First-principles data

- Rh$_{2}$Zr$_{2}$O$_{7}$ [Fd$\bar{3}$m]: DFT (r2SCAN) computed bandgap energy 1.41 eV
- Zn$_{2}$Sn$_{3}$O$_{8}$ [C2/m]: hybrid DFT (HSE06) computed bandgap energy 3.13 eV
- TaCu3 [P4/nmm]: DFT (r2SCAN) computed bandgap energy 0.00 eV
- U$_{2}$Cr$_{2}$C$_{3}$ [C2/m]: DFT (r2SCAN) computed bandgap energy 0.00 eV